Calculated properties

r²SCAN-D4/SMD//B3LYP-D4 predicts that the aqueous cleavage of the B-O bond of B(OH)2-OSi(OH)3 (a cluster model of borosilicate glass) by HF with acetic acid (3 additional explicit water molecules, 1 M preassociated etchant, associative pathway) (remark: this method missed its lab check; the change with temperature is unreliable) has a decadic logarithm of the Eyring–Polanyi rate per bond in s⁻¹ at 80 °C with the pre-formed etchant complex at 1 mol dm⁻³ of 6.4.